Computed values

Crystal  Space group  Theory  Remark  Highest-frequency Γ mode without LO–TO splitting [1/cm]
GeSi2W2Zr  Amm2  PET-OMAD-S (machine-learned potential)  without LO-TO splitting  409